r2SCAN-D4//ωB97X-D3(BJ) gives the gas-phase dissociative ionization e⁻ + CoEt(CO)4 → CoEt(CO)3 + CO⁺ + 2 e⁻ (remark: not checked against measurements) a thermochemical threshold Eth(0 K) of 14.99 eV.

CCSD(T)//ωB97X-D3(BJ) predicts that the gas-phase dissociative ionization e⁻ + SbCl3(NMe3) → SbCl2(NMe3) + Cl⁺ + 2 e⁻ (remark: not checked against measurements) has a thermochemical threshold Eth(0 K) of 16.40 eV.

r2SCAN-D4//ωB97X-D3(BJ) predicts that the Cr(C6H6)(CO)2⁻ + CO⁺ ion-pair channel of gas-phase Cr(C6H6)(CO)3 under electron impact (remark: not checked against measurements; the double hybrid and the other functionals disagree) has a thermochemical threshold Eth(0 K) of 14.82 eV.

B2GP-PLYP-D3(BJ)//ωB97X-D3(BJ) predicts that the gas-phase dissociative ionization e⁻ + Co(vtms)(CO)2(NO) → Co(vtms)(CO)(NO) + CO⁺ + 2 e⁻ (vtms: vinyltrimethylsilane) (remark: not checked against measurements) has a thermochemical threshold Eth(0 K) of 15.32 eV.

r2SCAN-D4//ωB97X-D3(BJ) gives the gas-phase ion-pair formation e⁻ + W(NtBu)(NMe2) → W(NtBu)⁻ + NMe2⁺ (rearranged) + e⁻ (remark: not checked against measurements; a ground state's spin is unsure) a thermochemical threshold Eth(0 K) of 8.94 eV.

PBE0-D3(BJ)//ωB97X-D3(BJ) gives the gas-phase dissociative ionization e⁻ + Hf(OMe)4(NMe3) → Hf(OMe)4⁺ + NMe3 + 2 e⁻ (remark: not checked against measurements) a thermochemical threshold Eth(0 K) of 9.64 eV.

r2SCAN-D4//ωB97X-D3(BJ) predicts that the gas-phase ion-pair formation e⁻ + HfMe(NMe2)2 → HfMe(NMe2)⁻ + NMe2⁺ (rearranged) + e⁻ (remark: not checked against measurements) has a thermochemical threshold Eth(0 K) of 9.64 eV.

PBE0-D3(BJ)//ωB97X-D3(BJ) gives electron-impact ion-pair formation from gas-phase Nb(CH(CH3)2)F4, e⁻ + Nb(CH(CH3)2)F4 → NbF4⁻ + (CH3)2CH⁺ + e⁻ (remark: not checked against measurements) a thermochemical threshold Eth(0 K) of 8.03 eV.

r2SCAN-D4//ωB97X-D3(BJ) predicts that e + PCl2(NiPr2) → NiPr2 + PCl2+ + 2e (dissociative ionization, gas phase) (remark: not checked against measurements) has a thermochemical threshold Eth(0 K) of 11.45 eV.

CCSD(T)//ωB97X-D3(BJ) gives the gas-phase DEA channel TaCl5(PH3) + e⁻ → TaCl5⁻ + PH3 (remark: not checked against measurements) a thermochemical threshold Eth(0 K) of -1.95 eV.

PBE0-D3(BJ)//ωB97X-D3(BJ) predicts that the gas-phase dissociative ionization e⁻ + BMe2(Me-amd) → BMe2 + Me-amd⁺ (rearranged) + 2 e⁻ (Me-amd: N,N'-dimethylacetamidinato) (remark: not checked against measurements) has a thermochemical threshold Eth(0 K) of 13.22 eV.

ωB97M-V//ωB97X-D3(BJ) gives the gas-phase ion-pair formation e⁻ + Sn(NMe2)2 → Sn(NMe2)⁻ + NMe2⁺ (rearranged) + e⁻ (remark: not checked against measurements) a thermochemical threshold Eth(0 K) of 7.65 eV.

CCSD(T)//ωB97X-D3(BJ) predicts that the gas-phase dissociative electron attachment e⁻ + SnH(NMe2)2 → SnH(NMe2) + NMe2⁻ (remark: not checked against measurements) has a thermochemical threshold Eth(0 K) of 0.49 eV.

CCSD(T)//ωB97X-D3(BJ) gives the gas-phase dissociative electron attachment e⁻ + SnMe3(SMe) → SnMe2(SMe)⁻ + CH3 (remark: not checked against measurements) a thermochemical threshold Eth(0 K) of 0.81 eV.

CCSD(T)//ωB97X-D3(BJ) predicts that the gas-phase dissociative electron attachment e⁻ + W(OMe)3 → W(OMe)2 + OCH3⁻ (remark: not checked against measurements; a ground state's spin is unsure) has a thermochemical threshold Eth(0 K) of 2.10 eV.

CCSD(T)//ωB97X-D3(BJ) gives the gas-phase ion-pair formation e⁻ + SnMe3(NMe2) → SnMe3⁻ + NMe2⁺ (rearranged) + e⁻ (remark: not checked against measurements) a thermochemical threshold Eth(0 K) of 6.93 eV.

B2GP-PLYP-D3(BJ)//ωB97X-D3(BJ) gives the gas-phase dissociative ionization e⁻ + IrCp(vtms)(CO) → IrCp(CO) + SiMe3(vinyl)⁺ + 2 e⁻ (vtms: vinyltrimethylsilane) (remark: not checked against measurements; a ground state's spin is unsure) a thermochemical threshold Eth(0 K) of 12.20 eV.

CCSD(T)//ωB97X-D3(BJ) predicts that the gas-phase dissociative ionization e⁻ + Ti(NH2)3(NMe2) → Ti(NH2)3⁺ + NMe2 + 2 e⁻ (remark: not checked against measurements) has a thermochemical threshold Eth(0 K) of 9.86 eV.

ωB97M-V//ωB97X-D3(BJ) gives electron ionization of gaseous Mn(SiH3)(CO)5 with neutral loss of Mn(CO)5 to leave SiH3⁺ and 2 free electrons (remark: not checked against measurements) a thermochemical threshold Eth(0 K) of 10.67 eV.

B2GP-PLYP-D3(BJ)//ωB97X-D3(BJ) predicts that the gas-phase dissociative electron attachment e⁻ + Sb(OH)(OiPr)2 → Sb(OH)(OiPr) + OiPr⁻ (remark: not checked against measurements) has a thermochemical threshold Eth(0 K) of 1.66 eV.

B2GP-PLYP-D3(BJ)//ωB97X-D3(BJ) predicts that the gas-phase ion-pair formation e⁻ + Zr(tBu)(OMe)3 → Zr(OMe)3⁺ + tBu⁻ + e⁻ (remark: not checked against measurements) has a thermochemical threshold Eth(0 K) of 8.62 eV.

B2GP-PLYP-D3(BJ)//ωB97X-D3(BJ) predicts that the gas-phase dissociative ionization e⁻ + V(NtBu)H3 → V(NtBu)H2 + H⁺ + 2 e⁻ (remark: not checked against measurements; spin-contaminated) has a thermochemical threshold Eth(0 K) of 16.57 eV.

r2SCAN-D4//ωB97X-D3(BJ) gives the gas-phase dissociative electron attachment e⁻ + Hf(SiCl3)(NMe2)3 → Hf(NMe2)3 + SiCl3⁻ (remark: not checked against measurements) a thermochemical threshold Eth(0 K) of 0.65 eV.

CCSD(T)//ωB97X-D3(BJ) predicts that the gas-phase dissociative ionization e⁻ + InMe2(SiMe3) → InMe2⁺ + SiMe3 + 2 e⁻ (remark: not checked against measurements) has a thermochemical threshold Eth(0 K) of 8.53 eV.

B2GP-PLYP-D3(BJ)//ωB97X-D3(BJ) predicts that the gas-phase dissociative ionization e⁻ + Mo(CO)5(SMe2) → Mo(CO)5 + Me2S⁺ + 2 e⁻ (remark: not checked against measurements) has a thermochemical threshold Eth(0 K) of 10.11 eV.

PBE0-D3(BJ)//ωB97X-D3(BJ) gives the gas-phase dissociative ionization e⁻ + PtCl2(tmeda) → PtCl2⁺ + tmeda + 2 e⁻ (tmeda: tetramethylethylenediamine) (remark: not checked against measurements) a thermochemical threshold Eth(0 K) of 13.64 eV.

ωB97M-V//ωB97X-D3(BJ) predicts that the gas-phase ion-pair formation e⁻ + Si(OMe)3(dmp) → Si(OMe)2(dmp)⁺ + OCH3⁻ + e⁻ (dmp: 3-dimethylaminopropyl) (remark: not checked against measurements) has a thermochemical threshold Eth(0 K) of 7.19 eV.

ωB97M-V//ωB97X-D3(BJ) gives the gas-phase dissociative electron attachment e⁻ + MnCp(CO)(PF3) → MnCp(CO)⁻ + PF3 (remark: not checked against measurements; a ground state's spin is unsure; spin-contaminated) a thermochemical threshold Eth(0 K) of 0.35 eV.

PBE0-D3(BJ)//ωB97X-D3(BJ) predicts that the gas-phase dissociative ionization e⁻ + Zr(NHtBu)(OMe)3 → Zr(NHtBu)(OMe)2 + OCH3⁺ (rearranged) + 2 e⁻ (remark: not checked against measurements) has a thermochemical threshold Eth(0 K) of 12.02 eV.

CCSD(T)//ωB97X-D3(BJ) gives the gas-phase dissociative ionization e⁻ + nacnac → CH3NC(CH3)CHCCH3 + NMe⁺ (rearranged) + 2 e⁻ (parent molecule: the neutral radical of the N,N'-dimethyl-2,4-pentanediiminato ligand) (remark: not checked against measurements) a thermochemical threshold Eth(0 K) of 11.70 eV.

ωB97M-V//ωB97X-D3(BJ) gives the gas-phase dissociative ionization e⁻ + MgCl(NiPr2) → MgCl + NiPr2⁺ (rearranged) + 2 e⁻ (remark: not checked against measurements) a thermochemical threshold Eth(0 K) of 7.72 eV.

ωB97M-V//ωB97X-D3(BJ) gives the gas-phase dissociative electron attachment e⁻ + NbCl4(OSiMe3) → NbCl4⁻ + OSiMe3 (remark: not checked against measurements) a thermochemical threshold Eth(0 K) of 1.27 eV.